Computed values

tetragonal Ta2Si (I4/mcm, #140), free-standing (101) nanofilm (thickness 1.17 nm), 18 atomic layers, both faces Ta-terminated and cut 0.34 Å above the next Si layer, 300 K, current along [010] | DFT (r2SCAN) (remark: not checked against measurements) | ballistic conductance normalised to width: 4.64 G₀/nm | ballistic conductance per unit cross-sectional area: 0.307 ×10¹⁵ S/m² | (G_bal/A)/(G_bal/A)_bulk: 0.745 | bulk-normalized conductivity (CRTA, same τ as bulk): 0.352